Q: What does r2SCAN give for a Sr atom occupying a Ba lattice site in PtBaSi$_{3}$ (I4mm) (on 1 of 5 sublattice sites)?
A: The density of states within about 0.4 eV of the Fermi energy is 0.306 states/eV per atom.

Q: What does PBE+D3(BJ) give for a P atom occupying a S lattice site (site 1 of 2) in TaS$_{2}$ (R-3m) (on 1 of 16 sublattice sites)?
A: The density of states within about 0.4 eV of the Fermi energy is 0.432 states/eV per atom.